{"formula": "orthorhombic MoNW", "sg": "Imma, no. 74", "xc": "GAM", "DOS within ~0.2 eV of EF [states/eV per atom]": 0.546}
{"formula": "cubic AuNaTe", "sg": "F-43m, no. 216", "xc": "optB88-vdW", "bulk modulus B0 [GPa]": 51}
{"formula": "monoclinic OS3Si2", "sg": "C2, no. 5", "xc": "MACE-MPA-0+D3(BJ) (machine-learned potential)", "mean atomic volume [Å3/atom]": 20}
{"formula": "AgInSn2", "sg": "P4/mmm", "case": "+6.75% shear strain between [100] and [001]", "xc": "HISS", "DOS within ~0.2 eV of EF [states/eV per atom]": 0.331, "⟨vF⟩ [10⁵ m/s]": 10.51, "shearing stress [GPa]": 0.594}
{"formula": "orthorhombic Cd2MgSe3", "sg": "Cmc2_1, no. 36", "xc": "HSE", "unit cell dimension a [Å]": 12.91, "b lattice parameter [Å]": 7.453, "c [Å]": 7.008, "calculated density [g cm⁻³]": 4.789, "average nearest-neighbour interatomic distance [Å]": 2.604, "minimum distance from Cd to its nearest neighbors [Å]": 2.658}
{"formula": "cubic HfIrLiSi", "sg": "F-43m, no. 216", "xc": "r²SCAN", "enthalpy of formation [eV atom⁻¹]": -0.9}
{"formula": "monoclinic CoFe2Si", "sg": "C2/m, no. 12", "xc": "HSE", "remark": "doubtful", "mean atomic volume [Å3/atom]": 12}
{"formula": "monoclinic Cd2PbSeTe2", "sg": "Cm, no. 8", "xc": "TASK", "directionally averaged hole effective mass (harmonic mean) [mₑ]": 0.738}
{"formula": "rhombohedral CNNaO", "sg": "R3m, no. 160", "case": "5 GPa", "xc": "GW (G0W0 from PBE)", "theoretical energy band gap [eV]": 7.8}
{"formula": "trigonal AuGeSb", "sg": "P3m1, no. 156", "case": "in the unit cell of AuGeAs", "xc": "SOGGA", "DOS within ~0.2 eV of EF [states/eV per atom]": 0.353, "⟨vF⟩ [10⁵ m/s]": 12.46}
{"formula": "rhombohedral CaO6Sc2Sn", "sg": "R3, no. 146", "xc": "GGA-PBEsol", "ε(0)": 16}
{"formula": "orthorhombic Ba2CaS4Sr", "sg": "Cmmm, no. 65", "xc": "GGA-PBEsol", "lowest optical phonon frequency at Γ (imaginary shown as negative) [cm-1]": 71.84, "mean high-frequency relative permittivity": 5.034, "n_avg (long-wavelength limit, mean over directions)": 2.244}
{"formula": "orthorhombic Ba2Ga4InMgZn2", "sg": "C222, no. 21", "case": "under biaxial strain of -0.5% in the (001) plane", "xc": "r²SCAN", "unit cell dimension a [Å]": 6.439, "b lattice parameter [Å]": 11.24, "c [Å]": 6.505, "calculated density [g cm⁻³]": 5.808, "average nearest-neighbour interatomic distance [Å]": 2.827, "minimum distance from Ba to its nearest neighbors [Å]": 3.458}
{"formula": "perovskite LaO3Y", "case": "under biaxial strain of +1.2% in the (001) plane", "xc": "r2SCAN+D3(BJ)-ATM", "mean high-frequency relative permittivity": 4.237, "n_avg (long-wavelength limit, mean over directions)": 2.058}
{"formula": "cubic CrMnNb2", "sg": "Fm-3m, no. 225", "case": "[001] axis strained uniaxially by -2%", "xc": "r²SCAN", "calculated density [g cm⁻³]": 8.510, "average nearest-neighbour interatomic distance [Å]": 2.648, "minimum distance from Cr to its nearest neighbors [Å]": 2.648, "longest Cr–X distance (X = first-shell neighbor) [Å]": 2.648, "mean strain normal to the load axis [%]": 0.494}
{"formula": "tetragonal Al2CuMo", "sg": "P4/mmm, no. 123", "xc": "GGA-PBEsol", "bulk modulus B0 [GPa]": 162}
{"formula": "monoclinic Cu2Ga2SSe3", "sg": "C2, no. 5", "xc": "MS1", "mean atomic volume [Å3/atom]": 21}
{"formula": "tetragonal GeMgRb2Te4", "sg": "I-42m, no. 121", "xc": "HSE", "theoretical smallest valence-to-conduction band gap at the same k-point [eV]": 1.744}
{"formula": "orthorhombic OSZn2", "sg": "Pmmn, no. 59", "xc": "evGW@r2SCAN", "theoretical energy band gap [eV]": 2.7, "expt.": "ZnO0.5S0.5 (alloy): band gap = 2.6 eV (films by pulsed laser deposition and ALD)"}
{"formula": "tetragonal CaCuGa6", "sg": "P4/mmm, no. 123", "xc": "GGA-PBEsol", "bulk modulus B0 [GPa]": 70}
{"formula": "cubic F6SrTi", "sg": "Fm-3m, no. 225", "case": "in the unit cell of SrSnF6", "xc": "HSE", "theoretical energy band gap [eV]": 7.0}
{"formula": "Zn7SeTe6", "sg": "R3m", "xc": "HSE", "theoretical energy band gap [eV]": 1.7}
{"formula": "K2SeSO5", "sg": "P1", "xc": "GGA-PBEsol", "Hill-averaged shear modulus GH [GPa]": 7.65, "VRH-averaged elastic modulus E [GPa]": 19.97, "νH": 0.305, "vL (polycrystal) [km s⁻¹]": 3.195, "polycrystalline shear wave velocity [km s⁻¹]": 1.692}
{"formula": "rhombohedral Bi2Ga2In3P3", "sg": "R3m, no. 160", "xc": "MACE-MPA-0 (machine-learned potential)", "elastic stiffness constant C11 [GPa]": 48.64, "elastic stiffness constant C12 [GPa]": 23.82, "elastic stiffness constant C13 [GPa]": 19.52, "elastic stiffness constant C33 [GPa]": 48.12, "elastic stiffness constant C44 [GPa]": -1.18}
{"formula": "rhombohedral LaSeTeY", "sg": "R3m, no. 160", "xc": "r²SCAN", "enthalpy of formation [eV atom⁻¹]": -1.9}
{"formula": "cubic CuHfRuSc", "sg": "F-43m, no. 216", "xc": "MACE-MPA-0 (machine-learned potential)", "remark": "without LO-TO splitting", "maximum zone-center phonon frequency (no LO-TO splitting) [cm-1]": 210}
{"formula": "tetragonal PPt5Ti", "sg": "P4/mmm, no. 123", "xc": "PBEsol+DMFT", "highest long-lived on-site d-electron moment in the paramagnetic (PM) phase [Bohr magnetons]": 0.222, "largest instantaneous d-shell moment m_inst [Bohr magnetons]": 1.562, "QP mass enhancement": 1.110}
{"formula": "orthorhombic C3Si2Zr", "sg": "Imm2, no. 44", "xc": "TASK", "me* [mₑ]": 0.34}
{"formula": "tetragonal AlCo2Rh", "sg": "P4/mmm, no. 123", "xc": "HISS", "total magnetic moment per atom [μ_B/atom]": 1.0}
{"formula": "orthorhombic AuLa", "sg": "Cmcm, no. 63", "case": "in the unit cell of LaNi", "xc": "HISS+SOC", "DOS within ~0.2 eV of EF [states/eV per atom]": 0.447, "⟨vF⟩ [10⁵ m/s]": 5.774}
{"formula": "orthorhombic ordered PbGe0.25Sn0.75", "sg": "Amm2, no. 38", "case": "(010) biaxial strain, ε∥ = -2.4%, ε⊥ = 0", "xc": "TASK", "DOS within ~0.2 eV of EF [states/eV per atom]": 0.115}
{"formula": "monoclinic Sc3Se2Te2", "sg": "C2/m, no. 12", "xc": "GGA-PBEsol", "theoretical energy band gap [eV]": 0.0}